DFT-HSE06 predicts that an O vacancy (charge +1; the missing O was bonded to 2 In and 2 Ga; nearest metals Ga at 1.8 Å, In at 2.5 Å, Ga at 2.6 Å, In at 2.8 Å and Ga at 3.4 Å) in amorphous In-Ga-O with In:Ga = 2:1 (remark: not checked against measurements; a learned potential made the glass; it may ionize in a larger cell) has a relative energy referenced to the average of the two adjacent charge states (if positive, not stable at any Fermi level) of 1.46 eV.
DFT-HSE06 predicts that an O vacancy (charge +1; the missing O was bonded to 1 Ga and 3 Zn; nearest metals Ga at 2.0 Å, Zn at 2.1 Å, Zn at 2.3 Å, Zn at 2.4 Å and Zn at 3.5 Å) in amorphous Ga-Zn oxide (Ga:Zn = 1:2) (remark: not checked against measurements; a learned potential made the glass) has a relative energy referenced to the average of the two adjacent charge states (if positive, not stable at any Fermi level) of 0.73 eV.
DFT-HSE06 predicts that an O vacancy (charge +1; the missing O was bonded to 2 Ga and 1 Zn; nearest metals Ga at 1.6 Å, Zn at 2.0 Å, Ga at 2.9 Å, Zn at 3.0 Å and Ga at 3.4 Å) in amorphous Ga-Zn-O with Ga:Zn = 1:5 (remark: not checked against measurements; a learned potential made the glass) has a relative energy referenced to the average of the two adjacent charge states (if positive, not stable at any Fermi level) of 0.84 eV.
DFT-HSE06 predicts that an O vacancy holding one H (charge 0; as H on metal; the missing O was bonded to 1 In and 2 Zn; nearest metals In at 1.6 Å, Zn at 2.2 Å, Zn at 2.4 Å, Zn at 3.1 Å and Ga at 3.4 Å) in non-crystalline In–Ga–Zn oxide with [In]:[Ga]:[Zn] = 1:1:2 (remark: not checked against measurements; a learned potential made the glass; it may ionize in a larger cell) has a relative energy referenced to the average of the two adjacent charge states (if positive, not stable at any Fermi level) of 0.75 eV.